First-principles data

| Compound | Space group | Case | Method | Result |
|---|---|---|---|---|
| AlInB8P6Sb4 | Pm | -1% uniaxial strain along [010] | HSE06 | longest center-to-vertex distance in the Sb coordination polyhedron 2.253 angstrom; mean transverse strain ε$_{trans}$ 0.168 % |
| IrAsO2F6 | Cmmm | - | r²SCAN+D3(BJ) | magnetization M 0.2 μB per atom |